Computed values

Calculations on PbSn2GeSe8 [P2/m] with r2SCAN+rVV10 yield an electronic DOS in a window of about ±0.4 eV centered on the Fermi energy of 0.482 states/eV per atom.
Calculations on IrNb5 [P2/m] with r2SCAN meta-GGA yield an electronic DOS in a window of about ±0.4 eV centered on the Fermi energy of 0.744 states/eV per atom.
Calculations on Y2CrN [C2/m] with DFT (PBEsol) yield an electronic DOS in a window of about ±0.4 eV centered on the Fermi energy of 0.795 states/eV per atom, a near-E_F spin polarization of -3.50 % and a max. atomic spin moment m_s of 3.548 μ_B.
With r2SCAN meta-GGA, we obtain for In2AuAgZr8 [C2/m] an electronic DOS in a window of about ±0.4 eV centered on the Fermi energy of 0.862 states/eV per atom.
With SCAN, we obtain for ScBa2AsS5O [I4mm] an electronic DOS in a window of about ±0.4 eV centered on the Fermi energy of 0.444 states/eV per atom.
With DFT (PBEsol), we obtain for Sr3Sc2O7 [I4/mmm] an electronic DOS in a window of about ±0.4 eV centered on the Fermi energy of 0.889 states/eV per atom, an arithmetic mean of the Voigt and Reuss shear moduli of 51.19 GPa, an E_VRH of 133.7 GPa, an elastic constant C11 of 229.7 GPa, an elastic constant C12 of 47.70 GPa and an elastic constant C13 of 64.26 GPa.
With r2SCAN meta-GGA, we obtain for SnY3C [Pm-3m] an electronic DOS in a window of about ±0.4 eV centered on the Fermi energy of 0.408 states/eV per atom.
With r2SCAN meta-GGA, we obtain for SrCaPt2Ga [C2] an electronic DOS in a window of about ±0.4 eV centered on the Fermi energy of 0.397 states/eV per atom, a maximum zone-centre vibrational frequency of the computational cell of 218.2 1/cm and a mixing enthalpy with respect to Immm Ca2Pt2Ga and Immm Sr2Pt2Ga of 9.985 meV/atom.
With DFT-LDA, we obtain for TiWSe3Te [P3m1] an electronic DOS in a window of about ±0.4 eV centered on the Fermi energy of 0.396 states/eV per atom.
Calculations on CoFe3MnSc [R3m] with r2SCAN+rVV10 yield an electronic DOS in a window of about ±0.4 eV centered on the Fermi energy of 0.812 states/eV per atom, a near-E_F spin polarization of -52.45 %, a max. atomic spin moment m_s of 3.731 μ_B and a mixing enthalpy with respect to F-43m ScMnFe4 and F-43m ScMnCo4 of -66.50 meV/atom.
With SCAN, we obtain for NbTiZrN3 [P312] an electronic DOS in a window of about ±0.4 eV centered on the Fermi energy of 0.508 states/eV per atom.
Calculations on Au10SnGe [P-1] with DFT (PBEsol) yield an electronic DOS in a window of about ±0.4 eV centered on the Fermi energy of 0.325 states/eV per atom, a maximum zone-centre vibrational frequency of the computational cell of 136.7 1/cm and a mixing enthalpy with respect to C2/m Au5Ge and C2/m Au5Sn of -0.386 meV/atom.
Calculations on Al4ZnAu [I41/amd] with HSE06 hybrid DFT yield an electronic DOS in a window of about ±0.4 eV centered on the Fermi energy of 0.198 states/eV per atom.
With optB86b-vdW, we obtain for Mn2Pd2Sr2Si3Ge [C2] an electronic DOS in a window of about ±0.4 eV centered on the Fermi energy of 0.657 states/eV per atom, a near-E_F spin polarization of -1.35 % and a max. atomic spin moment m_s of 2.768 μ_B.
With r2SCAN+rVV10, we obtain for molybdenum phosphide [P-6m2] an electronic DOS in a window of about ±0.4 eV centered on the Fermi energy of 0.379 states/eV per atom, a polarization-averaged intraband plasma energy of 5.543 eV, an in-plane Drude plasma frequency of 5.218 eV, a Drude ħω_p (c-axis component) of 6.142 eV, an orientation-averaged ρλ product of 11.42 10⁻¹⁶ Ω m² and a ρ_0λ within the basal plane of 13.04 10⁻¹⁶ Ω m².
With DFT (PBEsol), we obtain for AgMgF4 [P21/c] an electronic DOS in a window of about ±0.4 eV centered on the Fermi energy of 0.411 states/eV per atom.